First-principles data

Task: estimate the r²SCAN result for tetragonal DySe2 (space group P4/nmm, no. 129) (remark: metallic, and in good metals electrons carry most of the heat).
Answer: bulk over shear modulus 2.11, longitudinal sound speed 4.20 km/s, transverse sound speed 2.26 km/s, mean sound speed 2.53 km/s, Debye temperature 265 K and minimum lattice thermal conductivity 0.60 W/(m K)